Calculated properties

- Sc3Zr5N8 in R-3m, O substituting for N (next to 3 Sc and 3 Zr), 1 in 16: DFT (r2SCAN) lattice parameter a 6.433 Å, unit cell dimension c 15.78 Å, average bond length at the dopant site (6 nearest neighbors) 2.322 Å, volume change per atom -0.084 %
- FrAuCl$_3$ in I4/mmm: DFT (r2SCAN) lattice parameter a 7.575 Å, unit cell dimension c 11.05 Å
- MnSb$_2$O$_6$ in P$\bar{3}$1m, neutral native manganese interstitial (Mn$_{\mathrm{i}}$), 27-atom supercell, referenced to the pure elements: WC (remark: doubtful: it includes the strain energy of another functional's geometry) formation enthalpy 0.70 eV
- Co$_3$CuAl$_4$ in P4/mmm, neutral copper-on-aluminum antisite defect (Cu$_{\mathrm{Al}}$) (8-fold site), 32-atom supercell, referenced to the pure elements: hybrid DFT (HSE06) (remark: doubtful: it includes the strain energy of another functional's geometry) formation enthalpy 1.94 eV
- Ti2Si3 in P63/mmc, neutral Si vacancy (7-fold site), 40-atom cell: DFT (r2SCAN) average outward relaxation of the first-neighbor shell around the defect -0.032 Å, maximum atomic displacement in the host lattice 0.198 Å
- Zr8Sn3SiGe4 in Cm: DFT (r2SCAN) density of states within about 0.4 eV of the Fermi energy 0.341 states/eV per atom, energy of mixing ΔE$_{mix}$ (reference states: Zr$_2$SiGe and Zr$_2$SnGe, both in space group Pmc21) 3.168 meV/atom
- LiH$_2$OCl in Pmma, fluorine substituting for oxygen (F$_{\mathrm{O}}$), 1-in-8 replacement: DFT (r2SCAN) (remark: doubtful: the cell's symmetry or starting geometry may have kept it from a lower structure) average bond length at the dopant site (2 nearest neighbors) 1.405 Å, volume change per atom 6.673 %
- CdHg2Zn2Se5 in Imm2, (100) surface, 8.3 Å film: HISS computed band gap E$_g$ 1.99 eV
- Cs$_2$CaCd$_2$S$_4$ in C2/m, neutral cadmium vacancy (V$_{\mathrm{Cd}}$), 36-atom supercell: BEEF-vdW (remark: doubtful: the moment doesn't fit the electron count, so bands are partly filled on this k-mesh) net magnetic moment of the simulation cell (spin only) 1.474 μB, largest on-site spin moment 0.407 μB
- Mo$_2$WPt$_6$Cu$_2$Ni in Amm2: DFT (r2SCAN) density of states within about 0.4 eV of the Fermi energy 0.777 states/eV per atom, energy of mixing ΔE$_{mix}$ (reference states: Mo$_2$WPt$_6$Cu$_3$ and Mo$_2$WPt$_6$Ni$_3$, both in space group Cmmm) 6.499 meV/atom
- Al4InGaP4As2 in Cm: DFT (LDA) (remark: doubtful: it includes the strain energy of another functional's geometry) energy of mixing ΔE$_{mix}$ (reference states: In$_5$GaP$_4$As$_2$ and Al$_5$GaP$_4$As$_2$, both in space group Cm) 3.990 meV/atom
- Pd$_5$Au$_7$ in C2/m, (100) face, d$_{slab}$ = 19.3 Å: r²SCAN+SOC (remark: doubtful: it includes the strain energy of another functional's geometry) surface energy 1.41 J/m^2
- Hf$_5$In in P$\bar{6}$2m, (10$\bar{1}$0) face, d$_{slab}$ = 4.7 Å: DFT (LDA) (remark: doubtful: it includes the strain energy of another functional's geometry) surface energy 2.41 J/m^2
- BaSrZnAs$_2$ in Cmc2$_1$, neutral strontium-on-barium antisite defect (Sr$_{\mathrm{Ba}}$), 30-atom supercell, referenced to the pure elements: r²SCAN-L (remark: doubtful: it includes the strain energy of another functional's geometry) formation enthalpy 0.17 eV
- MnFe$_3$PtNi$_3$ in Imm2, (010) face, d$_{slab}$ = 9.0 Å: hybrid DFT (HSE06) magnetization M 2.08 μB/atom
- Au$_2$AgInSb in P3m1, (11$\bar{2}$0) face, d$_{slab}$ = 6.4 Å: DFT (r2SCAN) surface energy 0.59 J/m^2
- Mn2Ga2Sn in P-3m1, (0001) surface, 5.0 Å film: vdW-DF-C09 work function Φ 4.63 eV
- La$_3$Pt$_3$Ni in Imm2, (100) face, d$_{slab}$ = 6.0 Å: DFT (PBEsol) density of states within about 0.2 eV of the Fermi energy 0.879 states/eV per atom
- ZrRhSn in P$\bar{6}$2c, silver substituting for rhodium (Ag$_{\mathrm{Rh}}$) (9-fold site), 1-in-12 replacement: HSE12s density of states within about 0.4 eV of the Fermi energy 0.282 states/eV per atom
- ScCuSnS$_3$ in P2$_1$/m, mercury substituting for copper (Hg$_{\mathrm{Cu}}$), 1-in-6 replacement: WC (remark: doubtful: it includes the strain energy of another functional's geometry) energy of substitution 1.97 eV
- Mg2Pd in I4/mcm, (100) surface, 6.3 Å film: PET-OMat-S (machine-learned potential) surface energy 1.10 J/m^2
- Zr$_2$PtGe in P2$_1$/m, (100) face, d$_{slab}$ = 10.2 Å: DFT (LDA) (remark: doubtful: it includes the strain energy of another functional's geometry) surface energy 1.90 J/m^2
- Rb$_2$CrCl$_4$ in I4/mmm, (100) face, d$_{slab}$ = 7.4 Å: DFT (r2SCAN) conduction band minimum below the vacuum level 3.49 eV
- ZrTa2Nb3 in P4/mmm, (110) surface, 9.3 Å film: DFT (PBEsol) work function Φ 4.55 eV
- La$_5$Pd$_2$Au in I4/mcm, neutral gold vacancy (V$_{\mathrm{Au}}$), 32-atom supercell, referenced to the pure elements: DFT (PBEsol) formation enthalpy 2.35 eV
- Sr2Au2Ge3 in Cmcm: DFT (PBEsol) heat of formation -0.58 eV atom⁻¹
- PdPbF6 in R-3m: DFT (PBEsol) (remark: doubtful) directional harmonic mean hole mass ⟨1/m$_h$*⟩⁻¹ 2.380 m_e
- K2HgTe2 in Ibam, Se substituting for Te, 1 in 12: DFT (PBEsol) energy of substitution -0.20 eV
- LaRhGa in P6$_3$/mmc, neutral rhodium vacancy (V$_{\mathrm{Rh}}$), 24-atom supercell, referenced to the pure elements: AM05 (remark: doubtful: it includes the strain energy of another functional's geometry) formation enthalpy 1.78 eV
- CaMgIn in P4/nmm, (100) face, d$_{slab}$ = 17.8 Å: DFT (PBEsol) surface energy 0.80 J/m^2
- TiSiC$_2$ in R3m, (11$\bar{2}$0) face, d$_{slab}$ = 6.3 Å: DFT (PBEsol) (remark: doubtful: the cells may differ in a second way, such as a distortion that only some of them made, so their differences needn't come from the stated change) conduction band minimum below the vacuum level 3.97 eV
- NbMo$_3$ in P4/mmm, hafnium substituting for niobium (Hf$_{\mathrm{Nb}}$), 1-in-8 replacement: TM density of states within about 0.4 eV of the Fermi energy 0.559 states/eV per atom